First-principles data

Task: estimate the MACE-MPA-0 (machine-learned potential) result for GaIn₂Sb₂As [Imm2].
Answer: lowest zone-centre optic mode frequency (negative when imaginary) 47.36 1/cm

Q: What does MACE-MPA-0 (machine-learned potential) give for InKClBr [P4mm]?
A: The lowest zone-centre optic mode frequency (negative when imaginary) is -40.61 1/cm.

Task: estimate the GGA-PBE result for nickeline (NiAs) [P6₃/mmc] (ε_biax = -2% in the (0001) plane).
Answer: lowest zone-centre optic mode frequency (negative when imaginary) 142.0 1/cm

Q: What does PW91 give for GaIn₂N₃ [P3̄m1] (ε_biax = +2.25% in the (101̄0) plane)?
A: The lowest zone-centre optic mode frequency (negative when imaginary) is -175.3 1/cm.

Q: What does PBE+rVV10L give for Zn2NBr [P3m1] (on the lattice of Zn2NI)?
A: The lowest zone-centre optic mode frequency (negative when imaginary) is 66.00 1/cm.

Task: estimate the GGA-PBE result for ordered Cd₀.₅Zn₀.₅S₀.₅Se₀.₅ [P3m1] (ε_biax = +1% in the (0001) plane).
Answer: lowest zone-centre optic mode frequency (negative when imaginary) 45.75 1/cm

Task: estimate the GFN1-xTB (tight binding) result for B3 AlP (+3.6% axial strain along [110] at fixed cross-section).
Answer: lowest zone-centre optic mode frequency (negative when imaginary) 333.1 1/cm

Task: estimate the GGA-PBEsol result for ordered Ge₀.₂₅Si₀.₇₅ [P6̄m2] (ε_biax = +1.5% in the (112̄0) plane).
Answer: lowest zone-centre optic mode frequency (negative when imaginary) 66.43 1/cm

Q: What does GGA-PBEsol give for YBi2O4Cl [P4/mmm] (+2.25% biaxial strain in the (110) plane)?
A: The lowest zone-centre optic mode frequency (negative when imaginary) is 51.82 1/cm, the average ε_∞ is 5.626 and the mean long-wavelength refractive index is 2.372.

Task: estimate the GGA-PBEsol result for a sheet of HfS₂ (strained -1.5% along both in-plane axes).
Answer: lowest zone-centre optic mode frequency (negative when imaginary) 151.8 1/cm

Q: What does GGA-PBEsol give for SnGaTe₂ [P4/mmm]?
A: The lowest zone-centre optic mode frequency (negative when imaginary) is 36.57 1/cm.

Task: estimate the DFT-LDA result for ordered InSb₀.₇₅P₀.₂₅ [P4̄3m].
Answer: lowest zone-centre optic mode frequency (negative when imaginary) 41.48 1/cm